hexagonal CoRu2Mo (P-6m2, no. 187) | GGA-PBEsol (remark: without LO-TO splitting) | highest zone-center phonon frequency: 264 cm⁻¹
rhombohedral ordered Hg0.2Zn0.8S0.2Te0.8 (R3m, no. 160) | PET-OMat-S (machine-learned potential) (remark: without LO-TO splitting) | highest zone-center phonon frequency: 286 cm⁻¹